Computed values

a free-standing (011) film of 8 cation layers cut from monoclinic (P21/c) ZrO2, with 1 H2O taken up on each face per 38 Å² cell / r2SCAN+rVV10 (remark: not checked against measurements) / cation layer 1–2 spacing (surface layer = 1, avg. of both sides): 1.426 Å / cation layer 2–3 spacing (surface layer = 1, avg. of both sides): 2.207 Å / cation layer 3–4 spacing (surface layer = 1, avg. of both sides): 1.532 Å / cation layer 4–5 spacing (surface layer = 1, avg. of both sides): 2.165 Å
a free-standing (-111) film of 2 cation layers cut from monoclinic (P21/c) Hf0.5Zr0.5O2, Hf and Zr in alternate planes, bare / r2SCAN+rVV10 (remark: not checked against measurements) / cation layer 1–2 spacing (numbering from the higher-E_vac side): 3.173 Å